Calculated properties

With r²SCAN+U+rVV10, we obtain for a (100)-oriented Ti7F27 surface (P1, No. 1) a specific surface energy of 0.25 J/m2.
With DFT-r2SCAN, we obtain for the (101) surface of Sc7RhO12 (C2/c) a specific surface energy of 1.50 J/m2.
With DFT-r2SCAN, we obtain for a (2-1-12)-oriented K2Sc6Se3S6 surface (P-31m, No. 162) a specific surface energy of 0.45 J/m2.
With DFT-r2SCAN, we obtain for a (001)-oriented Zr3ZnO surface (Cmcm, No. 63) a specific surface energy of 1.93 J/m2.
Calculations on a (011)-oriented SrCa2Be2ZnSi3 surface (Cmcm, No. 63) with DFT (LDA) yield a specific surface energy of 1.15 J/m2.
Calculations on a (012)-oriented Zr2W3Re surface (Pmma, No. 51) with DFT-r2SCAN yield a specific surface energy of 3.24 J/m2.
With DFT-r2SCAN, we obtain for a (11-22)-oriented Ga23Si2As12P11 surface (P3m1, No. 156) a specific surface energy of 0.92 J/m2.
Calculations on a (110)-oriented chalcopyrite BeSiSb2 surface with r²SCAN+rVV10 yield a specific surface energy of 0.96 J/m2.
With r²SCAN+rVV10, we obtain for the (123) surface of Cs2Zn3Se4 (Ibam) a specific surface energy of 0.38 J/m2.
Calculations on the (100) surface of K2PbSnBr2Cl4 (P1) with r²SCAN+rVV10 yield a specific surface energy of 0.23 J/m2.
With r²SCAN+rVV10, we obtain for the (110) surface of chalcopyrite AgAlS2 (I-42d) a specific surface energy of 0.70 J/m2.
Calculations on the (111) surface of TaAl3 (Pm-3m) with DFT-r2SCAN yield a specific surface energy of 0.84 J/m2.